| Formula | Space group | Case | Theory | Remark | Calculated E_g^dir [eV] | observed |
|---|---|---|---|---|---|---|
| monoclinic Ga4MgO7 | #15 | 1.5 GPa | HSE | - | 4.568 | - |
| trigonal Cd5HgSe8Zn2 | #156 | - | PBEsol+D3(BJ) | doubtful: the gap is so narrow that the bands may be crossed or inverted | 0.124 | - |
| rhombohedral STe4Zn5 | #160 | - | GGA-PBEsol | - | 0.503 | - |
| CsYIn2Br6 | R3 | - | r²SCAN+SOC | - | 3.383 | - |
| AgGaSe2 | P-4m2 | - | B1WC | - | 0.843 | AgGaSe2 (I-42d): band gap = 1.83 eV (direct) |
| monoclinic As2CsF8Rb | #5 | - | TASK | - | 6.217 | - |
| rhombohedral Ba4MgS5 | #166 | - | GGA-PBEsol | - | 2.202 | - |
| MgCdSSe | Pmc21 | - | DD-RSH-CAM | - | 3.511 | - |